First-principles data

When a Ta-for-Nb substitution in NbW2CN2 (space group Cm) (25% Ta) is calculated with LAK, the density of states within about 0.4 eV of the Fermi energy is 0.267 states/eV per atom.
When a N-for-C substitution in V2CSi (space group R-3m) (25% N) is calculated with r2SCAN meta-GGA, the density of states within about 0.4 eV of the Fermi energy is 0.883 states/eV per atom.
We ran RPBE on BaZrAl4Si2Ge2 (space group P2/m) (remark: doubtful: the k-mesh, or the interpolation on it, may be too coarse) and found that its density of states within about 0.4 eV of the Fermi energy is 0.374 states/eV per atom.
When a Pb-for-Ga substitution in GaAl (space group R-3m) (1 in 25) is calculated with PBE+D3, the density of states within about 0.4 eV of the Fermi energy is 0.392 states/eV per atom.